Simulation summary

| Crystal | Case | Theory | Remark | Segregation energy from the film's middle (negative if favorable) [eV per N] |
|---|---|---|---|---|
| unsupported (100) thin film of β-phase (C2/m) Ga₂O₃ with a thickness of 6 cation layers | indexed on a 12.2 × 3.0 × 5.8 Å cell, 2×1 cell, bare, doped with 2 N for O and 1 O vacancy per 35 Å² cell, dopants in the outermost cation layer | one-shot HSE06 on r²SCAN+rVV10 orbitals and geometries | the same calculation in r2SCAN+rVV10 missed its lab check | 0.045 |
| a free-standing (001) film of 6 cation layers cut from monoclinic (P21/c) HfO2 | 2×1 cell, bare, doped with 1 N for O and 1 F for O per 53 Å² cell, dopants in the second cation layer | LDA on r²SCAN+rVV10 geometries | the same calculation in r2SCAN+rVV10 missed its lab check | -0.029 |
| vacuum-separated Hf₀.₅Zr₀.₅O₂ (1̄11) slab containing 6 cation layers and constructed from the monoclinic structure (space group P21/c) | Hf and Zr in alternate planes, bare, doped with 1 N for O and 1 F for O per 44 Å² cell, dopants in the second cation layer | r²SCAN on r²SCAN+rVV10 geometries | the same calculation in r2SCAN+rVV10 missed its lab check | -0.150 |
| vacuum-separated ZrO₂ (001) slab containing 6 cation layers and constructed from the monoclinic structure (space group P21/c) | 2×1 cell, bare, doped with 1 N for O and 1 F for O per 54 Å² cell, dopants in the second cation layer | r²SCAN on r²SCAN+rVV10 geometries | the same calculation in r2SCAN+rVV10 missed its lab check | -0.059 |